formula & symmetry & functional & result \\
\hline
monoclinic CaC (calcium monocarbide) & C2/m & r²SCAN+rVV10 & ε$_2$^inter(3 eV) 1.4; ε$_2$^inter(5 eV) 2.8 \\
orthorhombic Pt$_3$Rh$_3$Hf$_2$ & Pmmm & r2SCAN meta-GGA & ε$_2$^inter(3 eV) 27; ε$_2$^inter(5 eV) 11 \\
monoclinic Al$_2$Te$_2$IBr & Cm & r²SCAN+rVV10 shifted to the HSE06 gap & real part of the refractive index for E ∥ c at 589 nm 2.26; refractive index for 589 nm light polarised parallel to the a-axis 2.30; b-axis refractive index at 589 nm 2.39 \\
monoclinic TiSc$_2$Na$_2$S$_6$ & C2/m & r²SCAN + SOC & band gap E$_g$ including spin-orbit coupling (r2SCAN) 1.19 eV \\
tetragonal MnEu$_2$Si$_2$O$_7$ & P$\bar{4}$2$_1$m & r²SCAN+U & electron density-of-states effective mass 0.37 m0; N$_c$ at room temperature 5.7e+18 cm⁻³; gap to the next-higher conduction band in the same spin channel 1.43 eV; energy distance to the bottom of the conduction band of opposite spin 0.06 eV; energy offset ΔE to the next same-spin valence band 0.00 eV; E$_{VBM}$ − E$_{VBM}$(opposite spin) 2.93 eV \\
rhombohedral Al$_2$CaAs$_2$O$_7$ & R32 & r2SCAN meta-GGA & electron density-of-states effective mass 4.7 m0; N$_c$ at room temperature 2.5e+20 cm⁻³; energy of the next conduction band above the lowest one 0.87 eV; effective mass of a hole (m*$_h$) 8.9 m0; hole density-of-states effective mass 16 m0; effective valence band density of states (300 K) 1.6e+21 cm⁻³ \\
PdInTe4 & C2/m & r²SCAN+rVV10 & G-modulus 20.7 GPa; Young's modulus 54.8 GPa; Poisson ratio 0.33; ρ 7.41 g/cm^3; bulk modulus (K) 49.8 GPa; A^U 1.6 \\
triclinic C$_{32}$H$_{32}$N$_2$O$_2$ & P$\bar{1}$ & r²SCAN+rVV10 & avg. Bader vol. (C) 9.8 Å^3; avg. Bader vol. (H) 6.6 Å^3; avg. Bader vol. (O) 14.1 Å^3; avg. Bader vol. (N) 21.2 Å^3 \\
trigonal AgYBaF$_6$ & P$\bar{3}$1c & r2SCAN meta-GGA & G-modulus 10.8 GPa; Young's modulus 30.2 GPa; Poisson ratio 0.39; ρ 4.27 g/cm^3; bulk modulus (K) 45.4 GPa; A^U 3.0 \\
Y2VRu5Si2 & P4/mbm & r2SCAN meta-GGA & ε$_2$^inter(0.5 eV) 21; ε$_2$^inter(0.75 eV) 13; ε$_2$^inter(1 eV) 18; ε$_2$^inter(1.25 eV) 31; ε$_2$^inter(1.5 eV) 30; ε$_2$^inter(2 eV) 27 \\
monoclinic Zn$_8$IrNi$_2$ & C2/m & r2SCAN meta-GGA & ρλ along the worst axis 16.7 ×10⁻¹⁶ Ω m² \\
monoclinic K$_2$SbBr$_5$ & C2 & r²SCAN+rVV10 & computed E$_g$^dir 1.92 eV; computed energy gap including spin-orbit interaction 1.83 eV \\
trigonal AuAg$_2$Pt$_3$ & P$\bar{3}$m1 & r2SCAN meta-GGA & avg. Bader vol. (Pt) 17.1 Å^3; avg. Bader vol. (Ag) 14.7 Å^3; avg. Bader vol. (Au) 16.1 Å^3 \\
monoclinic C$_6$H$_{10}$Cl$_6$O$_2$ & P2$_1$/c & r²SCAN+rVV10 & C44 3.5 GPa; C55 4.1 GPa; C66 5.5 GPa; C15 -1.6 GPa; C25 1.1 GPa; C35 0.9 GPa \\
monoclinic Cu$_3$NiY$_3$ & C2/m & r2SCAN meta-GGA & V$_{zz}$(Ni) -4.14 ×10²¹ V/m²; EFG asymmetry (Ni) 0.72; magnitude of the Ni quadrupole coupling constant 16.2 MHz; maximum nickel nuclear quadrupole resonance (NQR) frequency 8.79 MHz \\
orthorhombic Zn$_3$Ti$_2$Hf$_3$ & Immm & r2SCAN meta-GGA & magnetisation μ$_{0M}$ 0.11 T; Fermi-level spin polarization 0.0 % \\
orthorhombic Nb$_2$P & Pnma & r2SCAN meta-GGA & ε$_2$^inter(3 eV) 17; ε$_2$^inter(5 eV) 11 \\
triclinic V$_2$MgBa$_2$Si$_4$O$_{14}$ & P1 & r²SCAN+U & hole mass 3° off the (010) normal 39 m0 \\
triclinic SbH$_3$SO$_4$F$_6$ & P$\bar{1}$ & r²SCAN+rVV10 & S 3p electron count per atom (filled states) 1.4; mean energy of the filled sulfur 3p states measured from the valence band edge -6.41 eV; O 2p electron count per atom (filled states) 4.8; mean energy of the filled oxygen 2p states measured from the valence band edge -2.93 eV; F 2p electron count per atom (filled states) 5.6; mean energy of the filled fluorine 2p states measured from the valence band edge -2.11 eV \\
orthorhombic Sn$_3$Ga$_2$Sr$_2$ & Cmcm & r2SCAN meta-GGA & reflectance trough wavelength 450 nm; reflectance at the dip minimum 53 % \\
monoclinic Ga$_4$In$_5$ & C2/m & r2SCAN meta-GGA & N_5s(E$_F$) of In in states/(eV·In atom) 0.11; N_5p(E$_F$) of In in states/(eV·In atom) 0.27; N_4s(E$_F$) of Ga in states/(eV·Ga atom) 0.081; N_4p(E$_F$) of Ga in states/(eV·Ga atom) 0.30 \\
tetragonal ZnRh$_2$Zr & P4/mmm & r2SCAN meta-GGA & 450 nm reflectance 45 %; 550 nm reflectance 50 %; 633 nm reflectance 54 %; 650 nm reflectance 54 % \\
Ca3IrCu & Pmmn & r2SCAN meta-GGA & bulk modulus B 38 GPa \\
LaNiGeN & P4/nmm & r2SCAN meta-GGA & net magnetic moment μ 0.00 Bohr magnetons per atom \\